Computed values

## Sn2TiTe6 (R-3, No. 148)
mBEEF results
remark: doubtful: it includes the strain energy of another functional's geometry
formation energy: -0.26 eV per atom

## MgZn5S2Se4 (Cm, No. 8)
GGA-PBEsol results
mean electronic relative permittivity: 6.434
long-wavelength refractive index (mean over directions): 2.537

## LuAgSSe (R-3m, No. 166)
MACE-MPA-0 (machine-learned potential) results
lowest optical phonon at the zone centre (negative if imaginary): 42.19 cm⁻¹

## Al4NAs3 (Amm2, No. 38), +3% biaxial strain in the (010) plane
GFN1-xTB (tight binding) results
remark: doubtful: it relaxed to a cell whose proportions differ from the given one's by over 8%
lowest optical phonon at the zone centre (negative if imaginary): 35.08 cm⁻¹

## ordered Zr0.5Ti0.5B2 (Immm, No. 71)
HSE06 results
calculated band gap: 0.00 eV

## KGaGeS4 (I-4, No. 82)
LDA results
remark: without LO-TO splitting
highest zone-center phonon: 393 cm⁻¹

## LuCuOTe (P4/nmm)
r²SCAN results
remark: without LO-TO splitting
highest zone-center phonon: 517 cm⁻¹

## CdSiP2 chalcopyrite
r²SCAN results
remark: without LO-TO splitting
highest zone-center phonon: 477 cm⁻¹